First-principles data

With r²SCAN+D3(BJ), we obtain for W2Nb2O11 (space group R-3m) a ΔE_f of -2.5 eV atom⁻¹.
Calculations on LiSrCuCl6 (space group P312) with TM (remark: doubtful: it includes the strain energy of another functional's geometry) yield a ΔE_f of -1.4 eV atom⁻¹.
With PBEsol, we obtain for InBSb2 (space group R3m) a ΔE_f of 0.3 eV atom⁻¹.
With PBEsol+D3(BJ), we obtain for B5AlAs2Sb4 (space group P3m1) (remark: doubtful: it includes the strain energy of another functional's geometry) a ΔE_f of 0.3 eV atom⁻¹.
Calculations on InNiAs (space group P4/nmm) with LDA (remark: doubtful: it includes the strain energy of another functional's geometry) yield a ΔE_f of -0.1 eV atom⁻¹.
With LDA, we obtain for Ga4CO4 (space group I-4) a ΔE_f of -1.6 eV atom⁻¹.
With r²SCAN+SOC, we obtain for BaCu4Sb2 (space group Cmmm) a ΔE_f of -0.3 eV atom⁻¹.
Calculations on Rh3Ta (space group P6_3/mmc) with LAK (remark: doubtful: it includes the strain energy of another functional's geometry) yield a ΔE_f of -0.5 eV atom⁻¹.